{"formula": "PdSrO3", "sg": "P6_3/mmc, #194", "xc": "HSE06", "calculated band gap E_g [eV]": 3.17}
{"formula": "C8H6O4", "sg": "P-1, #2", "xc": "rev-vdW-DF2", "calculated band gap E_g [eV]": 2.55}
{"formula": "Sn3S2Se4", "sg": "P3m1, #156", "xc": "LDA", "calculated band gap E_g [eV]": 0.53}
{"formula": "NpCs2Cl6", "sg": "Fm-3m, #225", "xc": "PBEsol+U", "remark": "doubtful", "calculated band gap E_g [eV]": 0.00}
{"formula": "Sn3Ca4O10", "sg": "I4/mmm, #139", "xc": "PBEsol", "calculated band gap E_g [eV]": 2.05}
{"formula": "NbCo3NiAg", "sg": "R3m", "xc": "r2SCAN", "calculated band gap E_g [eV]": 0.00}
{"formula": "Si2CGe", "sg": "Cmm2, #35", "xc": "PBEsol", "calculated band gap E_g [eV]": 0.00}
{"formula": "BaB2O4", "sg": "R3c", "case": "-1% uniaxial strain along [0001]", "xc": "PBEsol", "calculated band gap E_g [eV]": 4.89, "expt.": "unstrained BaB2O4 (β, R3c): band gap 6.24 eV (single crystal, 298 K, indirect, optical absorption edge)"}
{"formula": "TaRuCo2", "sg": "I4/mmm", "case": "-0.8% biaxial strain in the (001) plane", "xc": "mBEEF", "calculated band gap E_g [eV]": 0.00}
{"formula": "Zn2Hg2S3Se", "sg": "R3m, #160", "xc": "WC", "calculated band gap E_g [eV]": 0.27}
{"formula": "delafossite YCuO2", "sg": "R-3m", "xc": "B1WC", "calculated band gap E_g [eV]": 3.93, "expt.": "YCuO2 (phase not stated): optical gap 3.5 eV"}
{"formula": "C16H16N2Se4", "sg": "P-1, #2", "xc": "LDA", "calculated band gap E_g [eV]": 1.01}